- tetragonal intermetallic TiRhNi2 (I4/mmm), same cell size and shape as TiRhCu2: LDA total magnetic moment per atom 0.18 Bohr magnetons per atom
- tetragonal intermetallic CdPtAl5 (P4/mmm): LDA average volume per atom 17.3 Å^3/atom